trigonal ordered In₀.₅Al₁.₅NAs [No. 156], under 20 GPa pressure; HISS; theoretical energy gap 0.00 eV
Co2PtPdSi2 [P4mm]; vdW-DF3-opt1; average volume per atom 12.5 Å³ per atom
Cs2PbZnF6 [Fm-3m], on the lattice of Rb2PbZnF6; optB88-vdW; theoretical lowest direct band-gap energy E_dir 5.150 eV
monoclinic La₂YFe₃Si₆ (lanthanum yttrium iron silicide) [No. 12]; PET-OMAD-S (machine-learned potential); lowest Γ-point phonon frequency excluding acoustic modes (imaginary reported as negative) -57.20 cm⁻¹
tetragonal Al₃CuAs₂S₂ [No. 115]; DFT (LDA); directional harmonic mean hole mass ⟨1/mh*⟩⁻¹ 0.417 m_e
Ti [P6/mmm], +2.4% uniaxial strain along [1-100], other dimensions held; SG4; average band velocity magnitude at EF 2.101 10⁵ m/s; ΔE vs. the undeformed cell 4.719 meV/atom; uniaxial normal stress (compression negative) 4.709 GPa
tetragonal chromium monophosphide [No. 109], same cell size and shape as VP; DFT-HSE06; theoretical energy gap 0.00 eV
trigonal intermetallic NiCu₃In₂ [No. 164], (10-10)-plane biaxial strain: +2.4%, cell clamped out of plane; DFT-r2SCAN; electronic density of states near the Fermi level (within about 0.2 eV) 0.302 states/eV per atom; ΔE vs. the undeformed cell 13.56 meV/atom; mean in-plane stress (negative in compression) 5.981 GPa